At the MACE-MPA-0 (machine-learned potential) level, the (001) surface of rock-salt YAs (Fm-3m) (14.6 Å film) shows a surface energy σ of 0.73 J/m^2. At the revTPSS level, the (11-20) face of MgCd2SeTe2 (P3m1, no. 156) (8.9 Å film) (remark: doubtful: it includes the strain energy of another functional's geometry) shows a surface energy σ of 0.24 J/m^2. Measurements on Cu (Fm-3m) find a mean surface energy of 1.67 J/m² (solid-vapour, used for boundary data at 1065 C). According to CHGNet 0.3.0 (machine-learned potential), the (0 0 1) face of Cu (10.7 Å film) has a surface energy σ of 1.02 J/m^2. At the MACE-MPA-0 (machine-learned potential) level, the (11-20) surface of SrCuSb (P63/mmc) (8.9 Å film) shows a surface energy σ of 0.78 J/m^2. According to r²SCAN, the (1 0 0) face of ordered Hf0.5Zr0.5Si (Pmn21, no. 31) (5.6 Å film) (remark: doubtful: it includes the strain energy of another functional's geometry) has a surface energy σ of 1.88 J/m^2. According to GGA-PBE, the (1 1 1) face of Cs2TeCl6 (Fm-3m, no. 225) (17.4 Å film) (remark: doubtful: it includes the strain energy of another functional's geometry) has a surface energy σ of 0.01 J/m^2. At the GGA-PBE level, the (11-20) face of SiWN2 (P3m1, no. 156) (7.2 Å film) shows a surface energy σ of 1.84 J/m^2. At the AM05 level, the (0001) face of NaBi3 (P63/mmc, no. 194) (8.4 Å film) shows a surface energy σ of 0.27 J/m^2. According to GGA-PBEsol, the (11-20) face of ordered PbTe0.5S0.5 (R-3m, no. 166) (6.5 Å film) has a surface energy σ of 0.55 J/m^2. At the GGA-PBE level, the (11-20) face of ferroelectric LiNbO3 (5.2 Å film) shows a surface energy σ of 0.75 J/m^2. According to GGA-PBEsol, the (110) surface of HfCo2Si (P4/mmm) (5.9 Å film) has a surface energy σ of 1.87 J/m^2. At the GGA-PBE level, the (11-20) face of KLuF4 (R-3m, no. 166) (5.9 Å film) shows a surface energy σ of 0.27 J/m^2. At the PET-OMAD-S (machine-learned potential) level, the (1 0 0) face of CaAg (Cmcm, no. 63) (6.1 Å film) shows a surface energy σ of 0.70 J/m^2. At the GGA-PBEsol level, the (0 1 0) face of ordered Ge0.5Si0.5O2 (P21/c, no. 14) (8.7 Å film) (remark: doubtful: it includes the strain energy of another functional's geometry) shows a surface energy σ of 1.13 J/m^2. At the GGA-PBEsol level, the (1 1 0) face of α-CsCl (Pm-3m, no. 221) (14.4 Å film) shows a surface energy σ of 0.17 J/m^2. According to PET-OMat-S (machine-learned potential), the (11-20) surface of AgCrS2 (R3m) (5.2 Å film) has a surface energy σ of 0.57 J/m^2. According to revPBE, the (1 0 0) face of Cu3Al (Pmmn, no. 59) (6.4 Å film) (remark: doubtful: it includes the strain energy of another functional's geometry) has a surface energy σ of 1.13 J/m^2. At the GGA-PBE level, the (1 1 0) face of TiWRh2 (P4/mmm, no. 123) (9.8 Å film) shows a surface energy σ of 2.56 J/m^2. At the GGA-PBE level, the (1 0 0) face of BaSrTiO4 (I4mm, no. 107) (9.8 Å film) (remark: doubtful: it includes the strain energy of another functional's geometry) shows a surface energy σ of 0.87 J/m^2. According to r2SCAN+rVV10, the (1 0 1) face of reidite (ZrSiO4) (12.9 Å film) has a surface energy σ of 1.98 J/m^2. At the GGA-PBE level, the (11-20) face of Pd2BiSb (P-6m2, no. 187) (4.2 Å film) shows a surface energy σ of 0.51 J/m^2. At the WC level, the (001) surface of rock-salt PbTe (Fm-3m) (12.9 Å film) shows a surface energy σ of 0.22 J/m^2. At the GGA-PBEsol level, the (1 0 0) face of CoPdSi2 (P21, no. 4) (4.6 Å film) shows a surface energy σ of 1.21 J/m^2. When Pd (fcc, Fm-3m) is measured, the mean surface energy is 2.1 J/m². According to EAM (force field), the (1 1 1) face of Pd (15.9 Å film) has a surface energy σ of 1.22 J/m^2. According to GGA-PBEsol, the (10-10) face of cinnabar CdTe (5.2 Å film) has a surface energy σ of 0.31 J/m^2. At the EAM (force field) level, the (110) surface of NiCu (Pm-3m) (7.9 Å film) shows a surface energy σ of 2.42 J/m^2. At the PET-OMat-S (machine-learned potential) level, the (001) surface of Ni2GeSi (P21/m) (5.8 Å film) shows a surface energy σ of 1.21 J/m^2. According to r²SCAN, the (1 1 0) face of Hf2ZrCN2 (I4mm, no. 107) (4.5 Å film) has a surface energy σ of 1.82 J/m^2. At the revPBE level, the (11-20) surface of ZrTe (P-6m2) (15.2 Å film) (remark: doubtful: it includes the strain energy of another functional's geometry) shows a surface energy σ of 0.92 J/m^2. According to GGA-PBEsol, the (0001) face of D019 Fe3Ga (6.2 Å film) has a surface energy σ of 2.20 J/m^2. At the EAM (force field) level, the (010) surface of WMo (Cmmm) (18.0 Å film) shows a surface energy σ of 2.38 J/m^2. According to GGA-PBE, the (0 0 1) face of C49-TiSi2 (3.6 Å film) has a surface energy σ of 1.69 J/m^2.